Relaxed structures from a DFT study of CoCp(CO)2 adsorbed on amorphous HfO2 with 6.7 OH per nm²

They can include metastable forms and reference structures, such as a clean host or a free molecule. Learned potentials proposed many of the starting structures, and made any amorphous part.

A slab (C7CoH19Hf28O65), relaxed in r2SCAN+rVV10 with the first 49 atoms held:
120
Lattice="11.0452 0 0 -0.3012 10.8186 0 0 0 34" pbc="T T F"
H 3.936 6.808 5
O 4.146 7.473 5.655
H 0.503 1.544 6.021
H 2.618 3.776 6.006
O 1.034 0.885 6.479
O 1.971 3.436 6.627
H 6.892 8.544 6.691
O 1.544 9.102 6.869
O 9.528 8.735 7.066
Hf 3.057 7.979 7.209
H 4.377 10.627 7.22
O 2.018 6.307 7.3
O 4.565 9.685 7.311
O 6.901 8.257 7.61
Hf -0.088 9.996 7.559
O 10.165 4.413 7.75
Hf 2.333 1.742 7.914
O 4.261 1.958 7.916
Hf 1.026 4.792 7.981
H 6.879 6.044 7.958
O 9.872 0.572 8.287
O 6.962 5.309 8.578
O 7.571 2.533 8.751
Hf 8.725 8.243 8.782
O 1.72 0.124 8.932
Hf 5.617 9.168 9.042
O 1.548 3.061 9.13
Hf 8.717 4.309 9.109
O 3.958 7.954 9.117
Hf 5.618 2.347 9.356
O 9.403 6.454 9.389
O 10.53 9.066 9.431
O 5.564 0.263 9.567
Hf 8.797 1.012 9.78
O 7.66 9.826 9.836
O 0.983 5.385 9.872
O 5.046 4.194 9.951
O 6.887 7.56 9.973
O 9.74 2.813 10.215
Hf 6.206 5.764 10.69
O 1.466 8.172 10.661
Hf 0.733 10.249 10.7
Hf -0.152 6.857 10.828
Hf 0.517 3.438 10.92
O 7.726 4.499 10.956
O 4.279 2.079 11.061
O 6.846 1.814 11.203
Hf 3.387 7.977 11.179
O 5.192 9.052 11.168
O 9.961 0.164 11.258
O 0.985 1.477 11.342
O 4.171 6.112 11.326
O 2.799 10.174 11.546
Hf 5.159 0.303 11.635
O 10.307 5.038 11.61
Hf 4.025 4.008 11.761
O 9.401 8.089 11.785
Hf 7.376 8.699 11.75
O 2.091 3.866 12.16
O 6.718 6.891 12.468
O 6.688 10.46 12.509
Hf 7.477 3.126 12.615
O 5.764 4.229 12.616
O 0.456 9.9 12.724
O 0.387 6.876 12.919
Hf 10.789 1.062 12.985
O -0.066 3.15 13.233
O 3.03 8.111 13.238
O 8.861 1.725 13.265
O 4.417 0.181 13.523
Hf 10.222 5.138 13.6
O 8.258 4.728 13.75
Hf 10.16 8.576 13.736
Hf 2.256 10.076 13.747
O 7.945 8.755 13.839
H 5.795 4.86 13.939
O 3.223 5.189 14.012
O 1.559 1.215 14.092
O 6.575 1.867 14.126
Hf 7.922 0.131 14.161
Hf 1.87 3.329 14.161
O 3.893 2.845 14.334
Hf 7.421 6.687 14.374
Hf 1.944 6.797 14.37
O 9.638 10.505 14.376
O 9.463 6.831 14.629
O 0.785 5.068 14.794
O 5.884 5.299 14.857
O 1 8.617 14.858
Hf 4.937 1.31 15.105
O 3.137 10.634 15.703
O 6.231 10.668 15.706
Hf 4.192 4.653 15.813
O 6.666 7.629 15.978
H 6.137 9.737 15.985
H 0.586 0.344 16.066
O 9.659 3.719 16.064
O 2.973 6.454 16.164
O 2.316 3.605 16.263
H 2.595 10.578 16.494
O 5.011 2.784 16.631
H 1.653 4.229 16.584
H 6.088 7.117 16.564
C 9.656 2.773 16.724
H 3.181 6.911 16.982
C 0.234 0.306 17.085
H 9.478 9.474 17.058
H 5.501 2.746 17.456
O 4.907 5.514 17.503
C 9.997 10.251 17.598
Co 9.666 1.421 17.771
H 1.384 1.982 18.029
H 5.595 5.126 18.047
C 0.655 1.192 18.146
C 8.06 1.701 18.272
O 6.983 1.924 18.629
C 9.775 10.622 18.96
C 10.972 0.868 19.308
H 9.056 10.166 19.624
H -0.007 1.355 20.267

A slab (C7CoH19Hf28O65), relaxed in r2SCAN+rVV10 with the first 49 atoms held:
120
Lattice="11.0452 0 0 -0.3012 10.8186 0 0 0 34" pbc="T T F"
H 3.936 6.808 5
O 4.146 7.473 5.655
H 0.503 1.544 6.021
H 2.618 3.776 6.006
O 1.034 0.885 6.479
O 1.971 3.436 6.627
H 6.892 8.544 6.691
O 1.544 9.102 6.869
O 9.528 8.735 7.066
Hf 3.057 7.979 7.209
H 4.377 10.627 7.22
O 2.018 6.307 7.3
O 4.565 9.685 7.311
O 6.901 8.257 7.61
Hf -0.088 9.996 7.559
O 10.165 4.413 7.75
Hf 2.333 1.742 7.914
O 4.261 1.958 7.916
Hf 1.026 4.792 7.981
H 6.879 6.044 7.958
O 9.872 0.572 8.287
O 6.962 5.309 8.578
O 7.571 2.533 8.751
Hf 8.725 8.243 8.782
O 1.72 0.124 8.932
Hf 5.617 9.168 9.042
O 1.548 3.061 9.13
Hf 8.717 4.309 9.109
O 3.958 7.954 9.117
Hf 5.618 2.347 9.356
O 9.403 6.454 9.389
O 10.53 9.066 9.431
O 5.564 0.263 9.567
Hf 8.797 1.012 9.78
O 7.66 9.826 9.836
O 0.983 5.385 9.872
O 5.046 4.194 9.951
O 6.887 7.56 9.973
O 9.74 2.813 10.215
Hf 6.206 5.764 10.69
O 1.466 8.172 10.661
Hf 0.733 10.249 10.7
Hf -0.152 6.857 10.828
Hf 0.517 3.438 10.92
O 7.726 4.499 10.956
O 4.279 2.079 11.061
O 6.846 1.814 11.203
Hf 3.387 7.977 11.179
O 5.192 9.052 11.168
O 9.96 0.164 11.258
O 0.985 1.477 11.342
O 4.171 6.112 11.326
O 2.799 10.174 11.546
Hf 5.159 0.303 11.635
O 10.306 5.038 11.609
Hf 4.025 4.008 11.762
O 9.4 8.089 11.785
Hf 7.376 8.698 11.75
O 2.091 3.866 12.16
O 6.718 6.89 12.468
O 6.688 10.46 12.508
Hf 7.477 3.126 12.615
O 5.764 4.229 12.616
O 0.455 9.9 12.724
O 0.386 6.876 12.919
Hf 10.788 1.062 12.984
O -0.067 3.15 13.231
O 3.029 8.112 13.238
O 8.86 1.725 13.266
O 4.417 0.18 13.523
Hf 10.221 5.137 13.599
Hf 10.159 8.576 13.735
Hf 2.255 10.076 13.747
O 8.258 4.727 13.752
O 7.944 8.754 13.839
H 5.794 4.86 13.939
O 3.223 5.19 14.012
O 1.557 1.214 14.093
O 6.574 1.867 14.125
Hf 7.92 0.131 14.162
Hf 1.869 3.328 14.161
O 3.892 2.845 14.33
Hf 7.421 6.686 14.374
Hf 1.943 6.796 14.37
O 9.636 10.504 14.373
O 9.462 6.831 14.629
O 0.784 5.067 14.793
O 5.883 5.3 14.857
O 0.998 8.618 14.857
Hf 4.935 1.311 15.103
O 3.134 10.635 15.703
O 6.228 10.668 15.705
Hf 4.19 4.654 15.813
O 6.67 7.626 15.982
H 6.134 9.738 15.986
H 0.53 0.249 16.064
O 9.668 3.707 16.068
O 2.971 6.455 16.164
O 2.316 3.604 16.263
H 2.589 10.584 16.492
O 5.007 2.785 16.629
H 1.651 4.225 16.585
H 6.091 7.114 16.567
C 9.658 2.759 16.725
H 3.178 6.912 16.982
C 0.191 0.243 17.088
H 9.402 9.442 17.116
H 5.496 2.747 17.455
O 4.906 5.514 17.503
C 9.944 10.221 17.631
Co 9.652 1.405 17.77
H 1.379 1.922 17.977
H 5.594 5.125 18.046
C 0.639 1.146 18.121
C 8.045 1.694 18.263
O 6.969 1.922 18.62
C 9.746 10.627 18.989
C 10.967 0.862 19.301
H 9.027 10.2 19.672
H 0.01 1.369 20.248
